Relaxed structures from a DFT study of O on S's site at the perfect screw dislocation in ZnS (F-43m)

They can include metastable forms and reference structures, such as a clean host or a free molecule. Learned potentials proposed many of the starting structures, and made any amorphous part.

The defect in the dipole's cell (OS287Zn288, charge -1, net moment 1 μB), relaxed in r2SCAN:
576
Lattice="20.1315 -18.6379 1.9058 19.5898 18.6379 -1.9058 0 0 15.2456" pbc="T T T"
Zn 13.943 9.666 -0.722
Zn 27.168 9.764 -0.712
S 13.947 11.983 -0.72
Zn 24.959 6.645 -0.574
S 18.36 8.899 -0.561
S 24.968 8.978 -0.574
S 22.766 5.846 -0.493
Zn 18.355 6.57 -0.518
Zn 20.551 9.702 -0.513
Zn 16.137 12.765 -0.514
S 20.552 12.031 -0.434
Zn 22.74 12.835 -0.446
S 16.124 15.079 -0.322
S 22.711 15.164 -0.243
Zn 18.289 15.889 -0.215
S 35.072 -0.496 0.132
S 1.907 -0.385 0.119
Zn 37.216 0.33 0.152
Zn 4.075 0.431 0.19
Zn 25.167 -2.685 0.293
Zn 11.925 -2.744 0.4
S 8.48 -0.344 0.394
S 4.034 2.754 0.433
S 29.693 -3.37 0.509
Zn 6.221 3.544 0.61
Zn 29.68 -5.705 0.735
Zn 32.68 3.398 0.71
S 6.225 5.87 0.661
S 32.698 5.756 0.815
Zn 8.433 6.624 0.879
Zn 10.633 9.747 0.923
Zn 9.793 -5.759 1.13
Zn 31.907 -2.435 1.061
S 30.493 2.637 1.098
S 10.657 2.683 1.065
S 12.848 5.783 1.115
Zn 28.266 6.652 1.114
Zn 10.643 0.357 1.155
S 15.054 8.88 1.196
S 28.273 8.984 1.169
S 7.586 -6.539 1.312
Zn 12.865 3.449 1.272
S 26.067 5.874 1.319
Zn 15.052 6.554 1.274
Zn 17.249 9.668 1.338
Zn 23.857 9.741 1.344
S 9.811 -3.425 1.355
Zn 26.07 3.541 1.438
S 19.466 5.806 1.398
Zn 21.659 6.609 1.411
S 21.664 8.94 1.39
S 17.252 11.992 1.394
S 23.86 12.074 1.441
S 17.282 2.674 1.46
S 23.878 2.744 1.545
Zn 19.474 3.476 1.528
Zn 19.436 12.795 1.48
Zn 5.299 -2.657 1.615
S 15.13 -0.464 1.577
O 32.047 -0.64 1.686
Zn 17.315 0.345 1.677
S 19.414 15.119 1.672
Zn 21.588 15.933 1.688
S 21.73 -0.395 1.787
S 28.317 -0.374 1.773
Zn 23.911 0.415 1.79
S 38.343 -0.431 2.031
Zn 33.74 0.153 2.037
Zn 0.788 0.386 2.045
S 19.66 -3.522 2.069
Zn 15.258 -2.77 2.079
Zn 21.849 -2.717 2.096
S 5.184 -0.352 2.079
Zn 30.525 0.395 2.078
S 26.284 -3.465 2.237
Zn 19.732 -15.171 2.311
S 17.512 -6.652 2.349
Zn 19.703 -5.85 2.29
S 13.086 -3.562 2.312
Zn 28.488 -2.674 2.337
Zn 7.349 0.456 2.302
S 17.549 -15.978 2.363
S 19.736 -12.836 2.425
Zn 21.928 -12.037 2.436
S 21.935 -9.704 2.422
Zn 17.515 -8.985 2.448
S 24.126 -6.58 2.358
Zn 35.966 3.383 2.388
Zn 15.311 -12.114 2.541
Zn 24.133 -8.91 2.487
Zn 26.332 -5.793 2.462
S 33.784 2.556 2.545
S 7.338 2.772 2.527
S 15.318 -9.773 2.584
Zn 13.106 -5.878 2.555
S 28.561 -9.682 2.671
S 30.758 -6.562 2.686
Zn 31.597 6.58 2.746
S 9.54 5.821 2.815
Zn 10.897 -8.917 2.88
Zn 9.54 3.488 2.924
S 11.734 8.924 2.859
S 10.9 -6.579 2.989
Zn 32.954 -5.779 3.037
Zn 29.384 3.55 2.972
S 29.373 5.882 2.989
Zn 11.744 6.593 2.99
S 13.937 12.009 3.05
S 32.94 -3.468 3.091
Zn 13.939 9.687 3.07
Zn 27.17 9.764 3.098
Zn 6.468 -5.774 3.247
S 11.813 -0.521 3.215
S 13.969 2.649 3.211
S 16.161 5.773 3.197
Zn 24.962 6.645 3.231
S 24.97 8.979 3.236
S 27.184 2.763 3.325
Zn 16.166 3.442 3.341
S 22.768 5.846 3.318
Zn 18.356 6.57 3.293
S 18.361 8.899 3.25
Zn 20.552 9.701 3.299
Zn 16.13 12.776 3.29
Zn 8.599 -2.615 3.411
Zn 13.988 0.309 3.432
S 20.584 2.709 3.449
Zn 22.773 3.514 3.439
S 20.554 12.031 3.377
Zn 22.742 12.834 3.365
S 6.429 -3.438 3.475
Zn 35.112 -2.767 3.493
S 16.12 15.093 3.477
S 18.436 -0.427 3.615
Zn 27.173 0.425 3.624
S 22.711 15.163 3.567
Zn 18.291 15.897 3.589
S 24.996 -0.372 3.717
Zn 20.621 0.381 3.668
S 35.006 -0.46 3.911
S 1.906 -0.387 3.928
Zn 37.177 0.337 3.939
S 16.369 -3.552 4.003
S 22.963 -3.489 4.029
Zn 18.55 -2.746 3.953
Zn 4.074 0.43 4
Zn 25.16 -2.688 4.103
S 20.863 -15.926 4.199
Zn 23.047 -15.122 4.248
S 20.813 -6.617 4.208
Zn 23.009 -5.817 4.243
Zn 11.926 -2.744 4.21
S 8.481 -0.344 4.205
S 4.033 2.751 4.243
S 23.046 -12.792 4.343
Zn 18.607 -12.092 4.337
S 18.623 -9.753 4.349
Zn 20.818 -8.95 4.32
Zn 16.407 -5.877 4.25
S 29.644 -3.425 4.322
S 16.415 -12.898 4.424
S 25.247 -9.673 4.41
S 14.216 -6.658 4.449
S 27.446 -6.563 4.401
Zn 6.22 3.54 4.421
Zn 25.242 -12.002 4.458
Zn 14.215 -8.988 4.502
Zn 32.716 3.444 4.486
S 6.222 5.866 4.472
Zn 27.453 -8.894 4.551
Zn 29.651 -5.749 4.552
S 32.709 5.796 4.62
Zn 30.341 0.571 4.671
Zn 8.43 6.615 4.692
Zn 10.628 9.726 4.737
S 12.004 -9.716 4.753
Zn 9.794 -5.758 4.941
S 10.657 2.683 4.875
S 30.47 2.881 4.899
S 12.848 5.784 4.925
Zn 28.269 6.652 4.919
Zn 31.857 -2.663 4.973
Zn 10.643 0.357 4.966
S 15.05 8.886 4.993
S 28.275 8.987 4.981
S 7.587 -6.538 5.123
Zn 12.866 3.449 5.082
S 26.069 5.879 5.127
Zn 15.051 6.559 5.079
Zn 17.246 9.672 5.145
S 9.812 -3.424 5.167
Zn 26.068 3.546 5.215
S 19.468 5.806 5.209
Zn 21.66 6.609 5.221
S 21.665 8.94 5.201
Zn 23.859 9.741 5.155
S 17.248 11.997 5.196
S 17.283 2.674 5.271
Zn 19.474 3.476 5.339
S 23.861 12.074 5.253
Zn 19.434 12.798 5.288
Zn 5.3 -2.659 5.425
S 15.131 -0.463 5.389
S 23.878 2.745 5.352
Zn 17.316 0.345 5.488
S 19.412 15.124 5.478
Zn 21.588 15.935 5.497
S 21.725 -0.394 5.6
S 28.284 -0.313 5.556
Zn 23.904 0.417 5.596
S 38.329 -0.422 5.819
Zn 0.78 0.387 5.847
S 19.66 -3.521 5.88
Zn 15.259 -2.769 5.89
Zn 21.848 -2.716 5.906
S 31.779 -0.591 5.94
S 5.184 -0.354 5.889
Zn 33.878 0.273 5.875
S 26.29 -3.449 6.047
Zn 19.732 -15.17 6.117
Zn 19.705 -5.848 6.101
S 13.087 -3.56 6.123
Zn 28.49 -2.607 6.125
Zn 7.349 0.454 6.113
S 17.547 -15.972 6.167
S 19.735 -12.835 6.234
Zn 21.928 -12.036 6.246
S 21.935 -9.703 6.233
S 17.515 -6.646 6.16
S 24.127 -6.576 6.17
Zn 36.011 3.425 6.196
Zn 15.323 -12.095 6.345
Zn 17.521 -8.978 6.257
Zn 24.133 -8.906 6.298
Zn 26.332 -5.78 6.275
S 33.824 2.628 6.339
S 7.337 2.77 6.339
S 15.325 -9.758 6.394
Zn 13.107 -5.876 6.366
S 28.556 -9.692 6.484
S 30.756 -6.586 6.501
S 9.538 5.815 6.628
Zn 31.6 6.588 6.555
Zn 10.898 -8.913 6.69
Zn 9.539 3.483 6.736
S 11.734 8.911 6.673
S 10.901 -6.575 6.801
Zn 29.326 3.59 6.803
S 29.368 5.912 6.82
Zn 11.743 6.582 6.803
Zn 32.975 -5.875 6.866
S 32.98 -3.577 6.941
Zn 13.947 9.651 6.889
Zn 27.171 9.766 6.91
S 13.953 11.967 6.881
S 11.813 -0.521 7.027
S 13.969 2.65 7.022
S 16.159 5.776 7.005
Zn 24.963 6.646 7.04
S 24.971 8.979 7.049
Zn 6.469 -5.774 7.058
S 27.154 2.797 7.142
S 22.77 5.847 7.129
Zn 18.355 6.571 7.103
S 18.358 8.901 7.058
Zn 20.551 9.702 7.108
Zn 16.137 12.767 7.103
Zn 8.6 -2.615 7.222
Zn 13.988 0.309 7.244
Zn 16.166 3.444 7.152
Zn 22.774 3.516 7.248
S 20.551 12.032 7.185
Zn 22.741 12.835 7.175
S 6.43 -3.438 7.286
Zn 35.13 -2.773 7.305
S 20.585 2.71 7.261
S 16.13 15.085 7.29
S 18.436 -0.426 7.427
Zn 27.153 0.472 7.396
S 22.711 15.164 7.377
Zn 18.298 15.895 7.402
S 24.995 -0.363 7.529
Zn 20.619 0.382 7.481
S 35.064 -0.463 7.742
S 1.902 -0.384 7.732
S 16.37 -3.551 7.815
S 22.965 -3.484 7.841
Zn 18.551 -2.745 7.765
Zn 37.224 0.343 7.761
Zn 4.073 0.43 7.809
Zn 25.161 -2.683 7.909
S 20.862 -15.925 8.007
S 20.816 -6.612 8.019
Zn 11.927 -2.743 8.022
S 8.48 -0.345 8.016
Zn 23.046 -15.122 8.058
Zn 18.622 -12.077 8.149
Zn 20.823 -8.943 8.132
Zn 16.408 -5.875 8.062
Zn 23.011 -5.813 8.054
S 29.641 -3.424 8.123
S 4.032 2.752 8.054
S 16.429 -12.869 8.235
S 23.045 -12.792 8.154
S 18.629 -9.741 8.161
S 25.246 -9.672 8.221
S 27.446 -6.561 8.211
Zn 6.219 3.539 8.232
Zn 25.241 -12.002 8.269
Zn 14.217 -8.984 8.313
S 14.217 -6.654 8.261
Zn 32.739 3.438 8.289
S 6.221 5.865 8.283
Zn 27.452 -8.893 8.361
Zn 29.653 -5.754 8.359
S 32.703 5.785 8.431
Zn 8.429 6.614 8.503
Zn 10.628 9.722 8.548
S 12.006 -9.709 8.566
S 10.656 2.681 8.688
S 30.47 2.823 8.672
S 12.847 5.78 8.739
Zn 28.261 6.67 8.746
Zn 9.795 -5.757 8.753
Zn 31.845 -2.708 8.765
Zn 10.642 0.355 8.779
S 15.054 8.873 8.815
S 28.274 8.997 8.8
S 7.588 -6.537 8.936
Zn 12.865 3.446 8.895
S 26.064 5.889 8.947
Zn 15.052 6.548 8.894
S 9.812 -3.424 8.979
Zn 30.276 0.595 8.95
Zn 26.05 3.562 9.045
S 19.467 5.807 9.02
Zn 21.66 6.609 9.033
S 21.664 8.941 9.012
Zn 17.248 9.666 8.958
Zn 23.859 9.74 8.967
S 17.252 11.99 9.01
S 17.283 2.676 9.083
S 23.86 12.074 9.064
Zn 19.436 12.797 9.1
Zn 5.3 -2.659 9.236
S 15.132 -0.462 9.201
S 23.871 2.748 9.169
Zn 19.475 3.477 9.151
Zn 17.317 0.347 9.302
S 19.417 15.122 9.291
Zn 21.591 15.935 9.309
S 21.725 -0.393 9.413
S 28.233 -0.344 9.35
Zn 23.903 0.42 9.411
S 38.352 -0.424 9.641
S 19.661 -3.52 9.692
Zn 15.26 -2.768 9.702
Zn 21.849 -2.716 9.72
S 5.182 -0.353 9.699
Zn 33.926 0.281 9.69
Zn 0.797 0.39 9.662
S 31.85 -0.656 9.798
Zn 19.744 -15.164 9.931
Zn 19.706 -5.847 9.913
S 13.087 -3.559 9.935
S 26.288 -3.451 9.858
Zn 7.348 0.454 9.924
S 17.56 -15.965 9.979
S 19.741 -12.83 10.047
S 21.937 -9.7 10.045
S 17.515 -6.646 9.972
S 24.127 -6.575 9.981
Zn 28.5 -2.665 9.957
Zn 21.933 -12.032 10.058
Zn 17.52 -8.977 10.07
Zn 24.135 -8.905 10.11
Zn 26.331 -5.785 10.087
Zn 15.321 -12.095 10.158
S 15.323 -9.759 10.206
Zn 13.108 -5.875 10.178
S 33.826 2.624 10.15
S 7.336 2.77 10.15
S 28.555 -9.693 10.294
S 30.757 -6.59 10.31
S 9.537 5.816 10.439
Zn 31.606 6.583 10.372
Zn 10.9 -8.91 10.504
Zn 9.538 3.484 10.547
S 11.733 8.913 10.487
S 10.902 -6.574 10.614
Zn 29.333 3.572 10.623
S 29.376 5.888 10.626
Zn 11.742 6.584 10.616
Zn 32.98 -5.898 10.684
S 32.992 -3.603 10.743
Zn 13.946 9.649 10.707
Zn 27.17 9.764 10.732
S 13.953 11.964 10.706
S 11.812 -0.521 10.839
S 13.969 2.649 10.835
S 16.159 5.773 10.822
Zn 6.468 -5.775 10.871
S 22.768 5.847 10.944
Zn 18.355 6.57 10.915
Zn 24.96 6.648 10.863
S 18.358 8.9 10.872
S 24.969 8.981 10.864
Zn 20.55 9.702 10.92
Zn 16.139 12.759 10.916
Zn 8.599 -2.615 11.034
S 27.159 2.787 10.951
Zn 16.166 3.442 10.965
S 20.551 12.032 10.999
Zn 22.74 12.835 10.987
S 6.429 -3.438 11.098
Zn 35.136 -2.782 11.117
Zn 13.987 0.308 11.056
S 20.585 2.71 11.075
Zn 22.774 3.516 11.069
S 16.139 15.074 11.098
S 18.44 -0.425 11.24
Zn 27.147 0.47 11.236
S 22.71 15.164 11.191
Zn 18.302 15.894 11.215
S 24.996 -0.368 11.342
Zn 20.626 0.382 11.299
S 1.908 -0.384 11.549
S 16.37 -3.551 11.627
Zn 18.551 -2.745 11.577
S 35.082 -0.472 11.56
Zn 37.237 0.34 11.578
Zn 4.077 0.431 11.622
S 22.967 -3.485 11.653
Zn 25.165 -2.689 11.728
S 20.867 -15.922 11.822
S 20.816 -6.611 11.831
Zn 11.926 -2.744 11.834
S 8.479 -0.345 11.828
Zn 16.429 -15.213 11.914
Zn 23.051 -15.12 11.871
Zn 20.824 -8.943 11.945
Zn 16.408 -5.875 11.874
Zn 23.012 -5.813 11.868
S 29.646 -3.43 11.941
S 4.034 2.753 11.867
S 16.428 -12.87 12.046
S 23.047 -12.79 11.966
Zn 18.623 -12.077 11.961
S 18.629 -9.741 11.973
S 25.247 -9.671 12.032
S 27.447 -6.562 12.022
Zn 6.22 3.542 12.045
Zn 25.243 -12.001 12.081
Zn 14.216 -8.986 12.126
S 14.216 -6.656 12.073
Zn 32.745 3.425 12.12
S 6.223 5.868 12.095
Zn 27.453 -8.893 12.173
Zn 29.656 -5.76 12.17
S 32.704 5.775 12.245
Zn 8.431 6.618 12.315
S 12.005 -9.716 12.378
Zn 10.628 9.731 12.361
S 10.656 2.682 12.499
S 30.477 2.808 12.493
Zn 9.794 -5.758 12.566
Zn 31.871 -2.725 12.566
Zn 10.642 0.356 12.59
S 12.847 5.782 12.551
Zn 28.273 6.637 12.57
S 15.052 8.877 12.635
S 28.277 8.973 12.612
Zn 12.865 3.448 12.707
Zn 15.052 6.552 12.709
S 7.587 -6.538 12.751
S 9.811 -3.425 12.791
S 19.465 5.807 12.832
S 26.069 5.877 12.76
Zn 21.657 6.61 12.846
S 21.662 8.941 12.824
Zn 17.247 9.666 12.773
Zn 23.855 9.742 12.78
S 17.251 11.99 12.827
Zn 30.284 0.596 12.877
S 17.282 2.674 12.895
Zn 26.068 3.548 12.877
S 23.859 12.075 12.876
Zn 19.435 12.796 12.914
Zn 5.299 -2.658 13.049
S 15.13 -0.464 13.012
S 23.882 2.744 12.983
Zn 19.473 3.476 12.964
Zn 17.315 0.345 13.112
S 19.413 15.12 13.108
Zn 21.588 15.934 13.123
S 21.739 -0.392 13.228
S 28.237 -0.348 13.168
Zn 23.924 0.416 13.242
S 19.662 -3.519 13.504
Zn 15.258 -2.77 13.514
Zn 21.85 -2.715 13.532
S 5.184 -0.352 13.513
S 38.352 -0.427 13.462
Zn 33.933 0.271 13.51
Zn 0.796 0.389 13.478
S 31.873 -0.69 13.613
Zn 19.744 -15.164 13.744
Zn 19.705 -5.847 13.725
S 13.086 -3.562 13.747
S 26.297 -3.449 13.671
Zn 7.349 0.456 13.736
S 17.559 -15.968 13.793
S 17.514 -6.647 13.783
S 24.131 -6.573 13.793
Zn 28.515 -2.663 13.789
Zn 36.007 3.416 13.826
S 19.74 -12.83 13.859
Zn 21.933 -12.032 13.87
S 21.938 -9.699 13.857
Zn 17.519 -8.979 13.882
Zn 24.137 -8.904 13.923
Zn 26.337 -5.781 13.901
Zn 15.321 -12.1 13.973
S 15.322 -9.763 14.018
Zn 13.106 -5.879 13.991
S 33.821 2.611 13.978
S 7.338 2.772 13.962
S 28.557 -9.689 14.105
S 30.758 -6.58 14.124
Zn 31.602 6.568 14.191
Zn 10.898 -8.919 14.317
S 9.539 5.819 14.251
S 11.734 8.92 14.298
S 10.9 -6.582 14.426
Zn 9.539 3.487 14.359
S 29.383 5.846 14.448
Zn 11.743 6.59 14.427
Zn 32.978 -5.879 14.504
Zn 29.378 3.512 14.512
S 32.989 -3.59 14.571
S 11.812 -0.522 14.649
S 13.969 2.649 14.646
S 16.16 5.773 14.634
Zn 6.466 -5.772 14.682
Zn 8.599 -2.614 14.846
S 27.176 2.768 14.775
Zn 16.166 3.442 14.776
S 6.428 -3.437 14.91
Zn 35.139 -2.793 14.917
Zn 13.987 0.309 14.867
S 20.585 2.709 14.884
Zn 22.774 3.515 14.878
S 18.437 -0.427 15.049
Zn 20.621 0.381 15.104
Zn 27.221 0.448 15.105
S 25.034 -0.364 15.167
S 16.369 -3.554 15.438
Zn 18.55 -2.747 15.388
S 22.969 -3.484 15.463
S 20.865 -15.923 15.636
S 20.816 -6.612 15.642
Zn 23.05 -15.118 15.683
Zn 16.406 -5.879 15.686
Zn 23.012 -5.813 15.678
S 23.049 -12.788 15.778
Zn 18.619 -12.081 15.773
S 18.627 -9.744 15.785
S 25.254 -9.664 15.844
Zn 20.822 -8.945 15.756
S 27.468 -6.542 15.832
S 16.426 -12.877 15.86
Zn 25.246 -11.995 15.893
Zn 14.213 -8.993 15.94
S 14.215 -6.662 15.884
Zn 27.462 -8.876 15.984
S 12.003 -9.727 16.19
